Simulation summary

bond-breaking step BH3* → BH2* + H* on oxygen-precovered molybdenum (110), 10.7 O nm⁻², periodic surface cell of 1.12 square nanometres
functional: r²SCAN+rVV10//rev-vdW-DF2
remark: not checked against measurements; the layer rearranges into a higher form than its reference, and a lower one may exist; the layer rearranges into a lower form than its reference; the layer has a lower arrangement that the search missed
ΔE of reaction with adsorbates at infinite separation: -0.20 eV

surface reaction Al(hfac)(CH3)2(a) → Al(CH3)2(a) + hfac(a) on Rh(100), hfac: hexafluoroacetylacetonate
functional: r²SCAN+rVV10//rev-vdW-DF2
remark: this method puts whole depositions too far uphill
ΔE of reaction with adsorbates at infinite separation: 0.74 eV

dried amorphous SiO2, with strained, exposed Si and 1.4 free OH per nm², reaction O-H* + SiH3(NiPr2) → O-SiH3* + HNiPr2 (first ligand exchange), computational cell spanning 1.45 nm^2
functional: rev-vdW-DF2//r²SCAN+rVV10
remark: not checked against measurements; one patch of a glass that a learned potential made
ΔE from infinitely separated reactants to infinitely separated products: -0.76 eV
ΔE_rxn (separated reactants → separated products, best site found): -0.82 eV
ΔE_rxn from separated reactants to products still adsorbed on the surface: -1.41 eV
energy change on desorption of the product molecule (adsorbed → gas): 0.64 eV

loss of one H atom from adsorbed CH3C(CH2)CH3 to the surface, forming CH3C(CH2)CH2* and H*, on Al-terminated NiAl(100)
functional: r²SCAN+rVV10//rev-vdW-DF2
remark: not checked against measurements
ΔE of reaction with adsorbates at infinite separation: -0.39 eV

the reaction SiCl3N(C(CH3)(NCH3))(CH3)* → Me-amd* + SiCl3* on Ni/Si-terminated NiSi(010) (axes b < a < c), Me-amd: N,N'-dimethylacetamidinate
functional: rev-vdW-DF2
remark: not checked against measurements; a lower, chelated state may have been missed
ΔE of reaction with adsorbates at infinite separation: -1.07 eV

mono-H-terminated Si(111), one H per top-layer Si, etch step (*Si)2Si(OH)2 + OH(g) → (*Si)Si(OH)3 + *Si• (OH• breaking the Si-Si back bond; once the site has reacted with 1 H2O), in-plane supercell area: 1.15 nm2
functional: r²SCAN+rVV10
remark: not checked against measurements; the path was followed in a higher electronic state
product energy with respect to the separated reactants: -2.88 eV

2×1-reconstructed Ge(001), otherwise Cl-terminated, reaction SnCl2(g) → SnCl2* (addition to dangling bonds; the Sn atom bridges the two sites) at the two atoms of one dimer (bare Ge and bare Ge), 2.56 nm² simulation cell
functional: HSE06-D3(BJ)//r²SCAN+rVV10
remark: not checked against measurements
E_rxn (product vs. separated reactants): -1.06 eV

reaction Al(hfac)I2* → AlI2* + hfac* on Al/Cu-terminated η2-CuAl(001) (axes b < c < a), hfac: hexafluoroacetylacetonate
functional: RPBE//rev-vdW-DF2
remark: this method puts whole depositions too far uphill
ΔE of reaction with adsorbates at infinite separation: -0.11 eV

reaction Hf(MeCp)2* → Hf(MeCp)* + (MeCp)* on Si-terminated HfSi(210) (axes b < c < a)
functional: RPBE//rev-vdW-DF2
remark: this method puts whole depositions too far uphill
ΔE of reaction with adsorbates at infinite separation: -0.50 eV

the reaction SiHN(CH3)2* → N(CH3)2* + SiH* on Co/Si-terminated CoSi2(110)
functional: RPBE//rev-vdW-DF2
remark: not checked against measurements
ΔE of reaction with adsorbates at infinite separation: -0.26 eV

(100) facet of LiF, ligand transfer F* + CF3COOH → CF3COO* + HF, which hands CF3COO to a top Li atom (originally bonded to 5 F), in-plane supercell area: 1.18 nm2
functional: ωB97M-V//r²SCAN+rVV10
remark: not checked against measurements; the ligand ends on another atom
ΔE_r from isolated reactants to desorbed products: 0.26 eV

reaction MoHCp2* → MoH(Cp)* + (Cp)* on Mo/Si-terminated tetragonal MoSi2(110)
functional: r²SCAN+rVV10//rev-vdW-DF2
remark: this method puts whole depositions too far uphill
ΔE of reaction with adsorbates at infinite separation: -0.86 eV

surface reaction CH3OH(ads) → CH3(ads) + OH(ads) on PF3-covered Ir(111) (2.9 PF3 per nm²), periodic surface cell of 1.03 square nanometres
functional: optB88-vdW//rev-vdW-DF2
remark: not checked against measurements
ΔE of reaction with adsorbates at infinite separation: -0.02 eV

the reaction SiBr2N(CH3)2* → SiBrN(CH3)2* + Br* on Si/Ti-terminated C54-TiSi2(131) (axes a < b < c)
functional: r²SCAN+rVV10//rev-vdW-DF2
remark: not checked against measurements; a bond is so stretched that an adsorbate may be little more than its pieces; a pose with a barely broken bond is lower
ΔE of reaction with adsorbates at infinite separation: -0.60 eV

ring-opening reaction of cyclo[CCHCHCHCH]* to adsorbed CHCHCHCHC over Pt(111)
functional: r²SCAN+rVV10//rev-vdW-DF2
remark: not checked against measurements
ΔE of reaction with adsorbates at infinite separation: -0.66 eV

scission of surface-bound Hf(NH$_3$)F$_2$ into surface-bound HfF$_2$ and NH$_3$ on the Hf/N termination of HfN(100)
functional: optB88-vdW//rev-vdW-DF2
remark: this method puts whole depositions too far uphill
ΔE of reaction with adsorbates at infinite separation: 0.03 eV